DFT results

According to r2SCAN+U, Li2MnTi3O8 [P31c] (remark: without LO-TO splitting) has a highest phonon wavenumber at q = 0 (without LO–TO splitting) of 790 1/cm. According to HSE06+D3, SiAsSe [Pnna, #52] has a net spin moment of 0.00 μ_B/atom.